Compound & Case & Method & Remark & Result \\
\hline
Ti(HI)NI₂/TiN(100) with mixed N/Ti termination & - & RPBE//rev-vdW-DF2 & the same calculation in rev-vdW-DF2 missed its lab check; a bond is so stretched that an adsorbate may be little more than its pieces & reaction energy to form it from solid titanium and gaseous HI, NH₃ and H₂ -3.21 eV \\
a Wulff-shaped particle of tetragonal (P42/nmc) HfO2 & bare, from bulk and surface energies alone & one-shot HSE06 on r2SCAN+rVV10 orbitals and geometries & the same calculation in r2SCAN+rVV10 missed its lab check; rough under about 2 nm & equivalent sphere diameter below which it is more stable than the monoclinic (P21/c) phase (at that phase's density) 0.90 nm \\